First-principles data

According to HSE06-D3(BJ)//r2SCAN+rVV10, the reaction Ga(acnac)* + F* + Hacnac(g) → Ga(acnac)2* + HF(g) (acnac = 4-iminopent-2-en-2-olate) at a top Ga atom (originally bonded to 5 F) on GaF3(01-12) at its fivefold site (2.01 nm² cell) (remark: not checked against measurements; a state may be metastable) has a reaction energy of ligand uptake of 0.53 eV.
According to rev-vdW-DF2//r2SCAN+rVV10, the reaction Ba(OCH3)* + F* + Si(CH3)3(OCH3)(g) → Ba(OCH3)2* + SiF(CH3)3(g) at a top Ba atom (originally bonded to 7 F) on (111)-oriented BaF2 surface (in-plane supercell area: 1.48 nm2) (remark: not checked against measurements) has a reaction energy of ligand uptake of 0.35 eV.
At the rev-vdW-DF2//r2SCAN+rVV10 level, the reaction Hf(Me2amd)* + F* + H(Me2amd)(g) → Hf(Me2amd)2* + HF(g) (Me2amd = N,N'-dimethylacetamidinate) at a top Hf atom (originally bonded to 6 F) on HfF4(-111) (1.78 nm² cell) (remark: not checked against measurements) shows a reaction energy of ligand uptake of 0.08 eV.
According to HSE06-D3(BJ)//r2SCAN+rVV10, the reaction Al* + F* + SiBr4(g) → AlBr* + SiFBr3(g) at a top Al atom (originally bonded to 6 F) on α-AlF3(01-12), six-coordinated site (in-plane supercell area: 1.92 nm2) (remark: not checked against measurements) has a reaction energy of ligand uptake of -0.16 eV.
According to ωB97M-V//r2SCAN+rVV10, the reaction In* + F* + Hacnac(g) → In(acnac)* + HF(g) (acnac = 4-iminopent-2-en-2-olate) at a top In atom (originally bonded to 6 F) on (01-12)-oriented InF3 surface (in-plane supercell area: 1.17 nm2) (remark: not checked against measurements) has a reaction energy of ligand uptake of -0.52 eV.
According to HSE06-D3(BJ)//r2SCAN+rVV10, the reaction Ga(THF)* + THF(g) → Ga(THF)2* at a top Ga atom (originally bonded to 3 F and 2 O) on β-Ga2O3(010) slab with a fluorinated surface holding 11.6 F per nm² (in-plane supercell area: 1.37 nm2) (remark: not checked against measurements; a state may be metastable; the surface is metastable, as it has a lower form) has a reaction energy of ligand uptake of -0.20 eV.
According to ωB97M-V//r2SCAN+rVV10, the reaction HfCl3* + F* + SiCl4(g) → HfCl4* + SiFCl3(g) at a top Hf atom (originally bonded to 6 F; already out on the surface, 6.3 Å from its lattice site) on fluorinated monoclinic HfO2(-111), with 18.3 F per nm² (in a rebuilt form of the surface, 1.31 nm² cell) (remark: not checked against measurements; a state may be metastable; includes a rearrangement of the surface; the surface has many rebuilt forms, and lower ones may exist; the surface is metastable, as it has a lower form) has a reaction energy of ligand uptake of -0.01 eV.
At the RPBE//r2SCAN+rVV10 level, the reaction Zr(NMe2)3* + F* + HNMe2(g) → Zr(NMe2)4* + HF(g) at a top Zr atom (originally bonded to 6 F) on amorphous ZrF4 (in-plane supercell area: 1.39 nm2) (remark: not checked against measurements; a state may be metastable; one site of one small amorphous model) shows a reaction energy of ligand uptake of 1.95 eV.
At the ωB97M-V//r2SCAN+rVV10 level, the reaction Si(dmae)* + Hdmae(g) → Si(dmae)2* + H* (on O) (dmae = 2-dimethylaminoethoxide) at a top Si atom (originally bonded to 4 O) on amorphous SiO2 with a free OH coverage of 1.4 per nm² (in-plane supercell area: 1.45 nm2) (remark: not checked against measurements; a state may be metastable; another Si also takes a fifth neighbour, which the equation doesn't show; one patch of a glass that a learned potential made; the site is in a strained three-membered ring; the surface is metastable, as it has a lower form) shows a reaction energy of ligand uptake of -1.11 eV.
At the HSE06-D3(BJ)//r2SCAN+rVV10 level, the reaction Zn* + Cl* + HI(g) → ZnI* + HCl(g) at a top Zn atom (originally bonded to 4 Cl) on δ-ZnCl2(100) surface (in-plane supercell area: 1.82 nm2) (remark: not checked against measurements) shows a reaction energy of ligand uptake of -0.36 eV.
According to r2SCAN+rVV10, the reaction Sn(NH2)2* + F* + NH3(g) → Sn(NH2)3* + HF(g) at a top Sn atom (originally bonded to 6 F) on (001)-oriented SnF4 surface (in-plane supercell area: 1.65 nm2) (remark: not checked against measurements) has a reaction energy of ligand uptake of 0.15 eV.
At the rev-vdW-DF2//r2SCAN+rVV10 level, the reaction Sn* + F* + C2H6(g) → Sn(C2H5)* + HF(g) at a top Sn atom (originally bonded to 5 O and 1 F) on fluorinated rutile SnO2(110), with 9.3 F per nm² (1.29 nm² cell) (remark: not checked against measurements; a state may be metastable; sensitive to the slab's thickness) shows a reaction energy of ligand uptake of 0.26 eV.
At the rev-vdW-DF2//r2SCAN+rVV10 level, the reaction Cu(NMe3)* + NMe3(g) → Cu(NMe3)2* at a top Cu atom (originally bonded to 3 Cl) on (110)-oriented CuCl surface (in-plane supercell area: 1.60 nm2) (remark: not checked against measurements; the whole slab distorted, so it may not be the real surface) shows a reaction energy of ligand uptake of -0.64 eV.
According to RPBE//r2SCAN+rVV10, the reaction Y(hfac)2* + F* + Hhfac(g) → Y(hfac)3* + HF(g) at the added Y atom (originally bonded to 6 F) on YF3(010) surface with one added formula unit of YF3 (in-plane supercell area: 1.66 nm2) (remark: not checked against measurements) has a reaction energy of ligand uptake of 1.36 eV.
According to r2SCAN+rVV10, the reaction Cu(CO)* + CO(g) → Cu(CO)2* at a top Cu atom (originally bonded to 3 Br) on (110)-oriented CuBr surface (in-plane supercell area: 1.78 nm2) (remark: not checked against measurements; a state may be metastable; the whole slab distorted, so it may not be the real surface) has a reaction energy of ligand uptake of -0.85 eV.
According to RPBE//r2SCAN+rVV10, the reaction Y* + F* + SiH4(g) → YH* + SiH3F(g) at a top Y atom (originally bonded to 3 O and 3 F) on fluorinated (111) surface of cubic bixbyite Y2O3, 3.1 F atoms/nm² (in-plane supercell area: 1.94 nm2) (remark: not checked against measurements) has a reaction energy of ligand uptake of 1.21 eV.
According to rev-vdW-DF2//r2SCAN+rVV10, the reaction Hf(tfac)2* + Cl* + Htfac(g) → Hf(tfac)3* + HCl(g) (tfac = trifluoroacetylacetonate) at a top Hf atom (originally bonded to 4 O and 3 Cl) on Cl-terminated m-HfO2(-111) (9.2 Cl nm⁻²) (in-plane supercell area: 1.31 nm2) (remark: not checked against measurements; crowded by its periodic images; includes the strain of a crowded layer; may include a rearrangement of the surface) has a reaction energy of ligand uptake of 0.11 eV.
At the rev-vdW-DF2//r2SCAN+rVV10 level, the reaction Zn* + DME(g) → Zn(DME)* (DME = 1,2-dimethoxyethane) at a top Zn atom (originally bonded to 5 F) on (110)-oriented ZnF2 surface (in-plane supercell area: 1.65 nm2) (remark: not checked against measurements) shows a reaction energy of ligand uptake of -1.69 eV.
At the RPBE//r2SCAN+rVV10 level, the reaction Cu* + Cl* + HNMe2(g) → Cu(NMe2)* + HCl(g) at a top Cu atom (originally bonded to 4 Cl) on (001)-oriented CuCl2 surface (in-plane supercell area: 1.67 nm2) (remark: not checked against measurements; a lower magnetic state may exist; its electronic state is in doubt) shows a reaction energy of ligand uptake of 1.31 eV.
At the ωB97M-V//r2SCAN+rVV10 level, the reaction InCl3(PMe3)* + PMe3(g) → InCl3(PMe3)2* at a top In atom (originally bonded to 5 O) on bare bixbyite In2O3(111) (1.78 nm² cell) (remark: not checked against measurements; a state may be metastable) shows a reaction energy of ligand uptake of -0.92 eV.
At the ωB97M-V//r2SCAN+rVV10 level, the reaction Sc(CO)* + CO(g) → Sc(CO)2* at a top Sc atom (originally bonded to 6 F) on ScF3(100) at its sixfold site (1.62 nm² cell) (remark: not checked against measurements; a state may be metastable) shows a reaction energy of ligand uptake of 0.38 eV.
According to r2SCAN+rVV10, the reaction Sc(CF3COO)2* + CF3COOH(g) → Sc(CF3COO)3* + H* (on O) at a top Sc atom (originally bonded to 5 O) on clean (111) surface of bixbyite Sc2O3 (in-plane supercell area: 1.67 nm2) (remark: not checked against measurements; a state may be metastable) has a reaction energy of ligand uptake of -2.41 eV.
According to RPBE//r2SCAN+rVV10, the reaction Fe(HCOO)2* + HCOOH(g) → Fe(HCOO)3* + H* (on O) at a top Fe atom (originally bonded to 5 O) on pristine α-Fe2O3(01-12) (in-plane supercell area: 1.35 nm2) (remark: not checked against measurements; a state may be metastable; the last uptake includes an O atom's return to its site) has a reaction energy of ligand uptake of -0.32 eV.
At the r2SCAN+rVV10 level, the reaction NiBr* + F* + HBr(g) → NiBr2* + HF(g) at a top Ni atom (originally bonded to 5 F) on (110)-oriented NiF2 surface (in-plane supercell area: 1.20 nm2) (remark: not checked against measurements; a state may be metastable) shows a reaction energy of ligand uptake of -0.53 eV.